DFT results

## MgBeO2 (P3m1), +1% uniaxial strain along [1-100]
SevenNet-0 (machine-learned potential) results
atomic volume: 9.6 A^3/atom

## cubic Laves phase ScAl2, -0.75% uniaxial strain along [111]
PET-OMAD-S (machine-learned potential) results
atomic volume: 17.7 A^3/atom